Simulation summary

crystal, space group, case, method, remark, result
5-atom antimony cluster on an unsupported MoS2 monolayer with one out of 16 upper-layer S atoms missing, -, "most stable configuration found, no reaction with the surface", rev-vdW-DF2, the same calculation in r2SCAN+rVV10 missed its lab check; each separated part has a vacancy of its own, "average adatom–adatom binding energy per atom of the cluster, isolated-adatom reference (positive = attractive) -0.59 eV; ΔE for detaching one adatom to infinite separation on the surface -0.55 eV; reaction energy for dissociation into adsorbed fragments of 3 and 2 atoms 1.17 eV"
gas-phase dissociative electron attachment e⁻ + InMe2(nPr) → InMe(nPr) + CH3⁻, -, -, B2GP-PLYP-D3(BJ)//ωB97X-D3(BJ), not checked against measurements, thermochemical onset at 0 K 2.67 eV
the gas-phase dissociation AlF(OH) → Al(OH) + F, -, -, B2GP-PLYP-D3(BJ)//ωB97X-D3(BJ), not checked against measurements, 0 K bond dissociation energy 4.64 eV
hexagonal dipalladium silicide (Pd2Si), "P-62m, hexagonal", "freestanding (10-10) thin film (t = 0.56 nm), atomic layers: 7, termination: Pd on Si (both surfaces), as-cut outer layer spacing: 0.34 Å", r²SCAN, -, geometry-optimised interlayer separation (layers 1 and 2 from the top) 0.289 Å; geometry-optimised interlayer separation (layers 2 and 3 from the top) 0.250 Å; geometry-optimised interlayer separation (layers 3 and 4 from the top) 1.531 Å
clean Cu(111) vs. amorphous SiO2 with 4.1 OH/nm², -, "initial uptake of TiBr4 with no inhibitor, p_precursor = 10 Pa", transition-state theory on r²SCAN+rVV10 (no better than guessing on published processes), "this method missed its lab check on sticking probabilities; first steps on ideal surfaces, not a film's selectivity; one patch of a glass that a learned potential made; the reference surface relaxed to a lower form; the slab has a lower form; this approach missed its lab check on selectivity; uptake on Cu(111) is rough; uptake on SiO2 is rough", log10 of the Cu(111)/SiO2 uptake rate ratio at 250 °C 2.7
ZrOsGe, P-62m, r2SCAN structure, r²SCAN + spin-orbit coupling + Boltzmann transport with a constant mean free path, not checked against measurements, "orbital contribution to the transverse MR ratio (3-axis avg., B·λ = 100 T·nm) 1.9 %; orbital contribution to the transverse MR ratio (3-axis avg., B·λ = 1000 T·nm) 52 %; longitudinal Lorentz-force magnetoresistance Δρ/ρ_0 (three-axis mean, B × mean free path = 100 T nm) 0.76 %; longitudinal Lorentz-force magnetoresistance Δρ/ρ_0 (three-axis mean, B × mean free path = 1000 T nm) 14 %"
an O vacancy near the interface of amorphous HfO2 on amorphous InGaZnO4, -, "6.7 Å into the amorphous InGaZnO4 from interface 2, total charge 0, reaction: the O vacancy + H2 → 2 H on its cations", RPBE, one path at one site in one model; may include a change elsewhere in the stack; not checked against measurements, saddle-point energy relative to the neutral site and H2 at infinite separation 1.84 eV
interstitial-type H defect near the boundary of non-crystalline Al2O3 on non-crystalline InGa3Zn2O8, -, "depth of 5.5 Å in amorphous InGa3Zn2O8 from interface 2, 1 O neighbor(s) in charge state +1, 2 Ga neighbor(s) in charge state -1", HISS, one site in one model; a metastable level in HSE06; the same calculation in HSE06 missed its lab check, (0/-1) charge transition level above the a-InGa3Zn2O8 VBM 2.16 eV
"initially bare monoclinic HfO2(-111), then modified (O replaced by 2 Cl: 0.8 per nm²)", -, "recoil ejection of Cl from the surface, kick along the outward normal to the Cl atom, which has 2 Cl-Hf bonds to the surface and lies 0.20 Å below the highest atom, 1.31 nm² cell at 0 K", r²SCAN, not checked against measurements, neutral Cl removal energy at frozen geometry 5.69 eV
polar Pca2₁ ZrO2 containing Gd on 12.5% of cation sites together with compensating O-site vacancies on 3.12% of O sites, -, "zero stress, single Zr28Gd4O62 SQS, single domain, axis 1 ∥ long axis, axis 3 ∥ P (fluorite reference)", r²SCAN+rVV10, not checked against measurements; a more distorted form of the stress-free polar phase is lower, C44 69 GPa; C55 66 GPa; C66 97 GPa
polar Pca2₁ ZrO2 containing Ba on 3.12% of cation sites together with compensating O-site vacancies on 1.56% of O sites, -, "(001)-oriented film, ε = +3% (biaxial), one Zr31BaO63 special quasirandom structure, monodomain, x1 along the long cell axis, x3 along P referenced to fluorite", r²SCAN+rVV10, not checked against measurements, piezoelectric stress coefficient e33 -2.55 C/m2; piezoelectric stress coefficient e31 -4.09 C/m2; piezoelectric stress coefficient e32 -2.81 C/m2; piezoelectric stress coefficient e15 -0.79 C/m2; piezoelectric stress coefficient e24 0.29 C/m2
reaction Hacac* → acac* + H* on Si-terminated PtSi(011) (axes b < a < c), -, "Hacac: acetylacetone (enol), acac: acetylacetonate", r²SCAN+rVV10//rev-vdW-DF2, the same calculation in rev-vdW-DF2 missed its lab check, energy barrier for the surface reaction from the adsorbed initial state 1.14 eV; transition-state energy referenced to the vapour-phase reactant -1.27 eV
adsorbed WBr3 on Si-terminated tetragonal WSi2(112), -, -, rev-vdW-DF2, -, change in zero-point vibrational energy (ZPVE) upon adsorption 0.02 eV; net Bader charge of the adsorbate -1.14 e; ΔΦ_ads at an area of 1.24 nm² per adsorbate 0.44 eV; highest harmonic wavenumber of the adsorbate 206 1/cm
cubic CaLi2, "Fd-3m, cubic", r2SCAN-optimized geometry, PBEsol + Boltzmann transport with a constant mean free path, the same calculation in r2SCAN missed its lab check, "ordinary R_H (295 K, B → 0) -1.43 ×10⁻¹⁰ m³/C"
vapor-phase ligand metathesis of WCl6 with Al(C2H5)3 giving W(C2H5)Cl5 and Al(C2H5)2Cl, -, -, ωB97M-V//ωB97X-D3(BJ), not checked against measurements, "ΔH of reaction at 298 K -90.2 kJ/mol; reaction Gibbs free energy (T = 100 °C, p = 1 bar) -99.4 kJ/mol; reaction Gibbs free energy (T = 200 °C, p = 1 bar) -102.4 kJ/mol; reaction Gibbs free energy (T = 300 °C, p = 1 bar) -105.4 kJ/mol; reaction Gibbs free energy (T = 400 °C, p = 1 bar) -108.5 kJ/mol"
isolated neutral Mg–Pd atom pair, -, "lowest electronic state found, unrestricted calculation", scalar-relativistic r²SCAN, -, excess of α over β electrons at an interatomic distance of 0.2 Å 2; excess of α over β electrons at an interatomic distance of 0.25 Å 2; excess of α over β electrons at an interatomic distance of 0.3 Å 2; excess of α over β electrons at an interatomic distance of 0.35 Å 2; excess of α over β electrons at an interatomic distance of 0.4 Å 2; excess of α over β electrons at an interatomic distance of 0.45 Å 2
clean Ge(001)-(2×1) surface, -, "reaction BH3(g) → BH2* + H* (dissociative adsorption) at the two atoms of one dimer (bare Ge and bare Ge), in-plane supercell area 2.56 nm²", rev-vdW-DF2//r²SCAN+rVV10, r2SCAN+rVV10 missed its lab check on barriers, transition-state energy relative to the adsorbed state 0.18 eV; E_TS − E(separated reactants) -1.01 eV
aqueous cleavage of the Si-Ge bond of Si(OSiH3)(GeH3)2-GeH3 (a cluster model of SiGe under its native oxide) by HF, -, "3 extra explicit H2O, [etchant] = 1 M, associative pathway", r²SCAN-D4/SMD//B3LYP-D4, this method missed its lab check; the change with temperature is unreliable; ωB97M-V's barriers for Ge and SiGe are far above those from measured etch rates, log10(k_Eyring/s⁻¹) per bond at 80 °C with 1 mol/L etchant -0.5
transition structure for formation of SiHCl3 and Al(CH3)2Cl via gas-phase ligand exchange of SiCl4 with AlH(CH3)2, -, "singlet PES, step 2/2", ωB97X-D3(BJ), -, Si-Cl bond length (bond that breaks during the reaction) 2.36 Å; Mayer bond order for the silicon–chlorine bond that undergoes cleavage in the reaction 0.63; Al-H bond length (bond that breaks during the reaction) 1.74 Å; Mayer bond order for the aluminum–hydrogen bond that undergoes cleavage in the reaction 0.33; Si-H bond distance (bond that forms during the reaction) 1.57 Å; Si–H Mayer BO (bond made in the reaction) 0.61
gaseous ReF2, -, name: rhenium difluoride, ωB97M-V//ωB97X-D3(BJ), "the doublet is spin-contaminated, so the true gap may differ much", sextet-to-doublet electronic energy change 0.49 eV
bare TiN(100) surface, -, "reaction MoCl5 → MoCl4* + Cl* at a full inhibitor layer of 1-hexyne (bound by BuCCH → C6H9* + ½ H2; 5.6 per nm²), less one molecule per cell,, supercell area 1.78 nm², p_gas = 10 Pa", transition-state theory on r²SCAN+rVV10, "not checked against measurements; from a constrained structure, not a true saddle; the inhibitors move aside, over an unknown barrier; the top may be a constrained point on the way into the layer; with estimated vibrations", log10 of the reaction probability at 400 °C 0.0
native copper oxide modeled as Cu2O(100) with 5.6 bridging OH nm⁻², -, "reaction Hf(MeCp)2Me(OMe) → Hf(MeCp)2(OMe)* + Me* (Hf(MeCp)2Me(OMe) = methoxo(methyl)bis(methylcyclopentadienyl)hafnium), in-plane cell area 1.43 nm²", HSE06-D3(BJ)//r²SCAN+rVV10, not checked against measurements, adsorbed-product state energy with respect to the isolated reactants -1.52 eV
clean (110) facet of W, -, "reaction [C5H14NSi]* + HfCl4 → Cl* + [C5H14NSi]HfCl3* at a full inhibitor layer of (dimethylamino)trimethylsilane (bound by SiMe3(NMe2) → SiC5H14N* + ½ H2; 2.0 per nm²), in-plane cell area 1.48 nm²", optB88-vdW//r²SCAN+rVV10, not checked against measurements; the top may be a constrained point on the way into the layer, energy of the transition state with respect to the separated reactants 0.35 eV
α-aluminium oxide, -, "Ru dopant on an Al site, total magnetic moment 1 μB for q = 0 and 0 μB for q = -1", HISS, -, ΔQ (0/-1) 1.01 amu^½ Å; peak atomic displacement for the 0/-1 charge-state pair 0.07 Å